We ran PBEsol on CuIn₃P₂Te₂ (space group No. 115) (remark: without LO-TO splitting) and found that its maximum zone-center phonon frequency (no LO-TO splitting) is 304 cm⁻¹.
When C2H6N10S2 (space group P-1) is calculated with PBEsol+D3(BJ), the theoretical min. direct gap is 2.113 eV.
When Hg₇Se₅Te₂ (space group No. 160) (biaxially strained by -0.75% in the (0001) plane) is calculated with r2SCAN, the ε⊥ (normal to the (0001) plane) is 0.667 %.
When CoCr₈ (space group No. 139) is calculated with MS0, the net spin moment is 0.2 μB per atom.
We ran rSCAN on tetragonal PtS (biaxially strained by +0.75% in the (001) plane) and found that its electron effective mass is 1.05 m_0.
When IrKS₂ (space group No. 164) is calculated with PBEsol, the εs is 11.
We ran r2SCAN on CdPb₄S₄Te (space group No. 87) and found that its ΔHf is -0.6 eV per atom.
We ran r2SCAN on IrRhSc₃Sn (space group No. 139) and found that its lattice parameter a is 4.473 Å, its c-axis lattice parameter is 22.55 Å, its volumetric mass density is 8.080 g/cm³ and its mean NN distance is 2.837 Å.
When Al₃O₁₄SbSi₂Sr₃ (space group No. 150) (biaxially strained by -1.5% in the (0001) plane) is calculated with r2SCAN, the mean atomic volume is 13 Å^3/atom.
We ran SevenNet-l3i5 (machine-learned potential) on GeSi₅V₃ (space group No. 107) and found that its ΔHf is -0.4 eV per atom.
When Br₂CuFeI₂ (space group No. 1) (biaxially strained by +1% in the (010) plane) is calculated with r2SCAN, the net spin moment is 0.0 μB per atom.
We ran SevenNet-l3i5 (machine-learned potential) on Ba₂IrSe₆Sr (space group No. 225) and found that its ΔHf is -1.0 eV per atom.
When Co₃FeZn₄ (space group No. 123) (biaxially strained by -3% in the (001) plane) is calculated with PBEsol+DMFT, the largest persistent d-electron local moment in the paramagnet is 2.010 μ_B and the instantaneous d-shell moment (maximum over sites) is 2.400 μ_B.
We ran r2SCAN+D3(BJ) on C₄H₇BrINS₂ (space group No. 9) (-3% strain applied along the [100] axis) and found that its theoretical min. direct gap is 2.680 eV.
We ran r2SCAN on VGe2 (space group Fddd) and found that its density of electronic states g(E) within roughly 0.4 eV on either side of the Fermi level is 0.502 states/eV per atom.
When F₃O₃Tl₃W (space group No. 146) (external pressure of 8 GPa) is calculated with AM05, the direction-averaged hole mass mh (harmonic mean) is 1.644 m_0.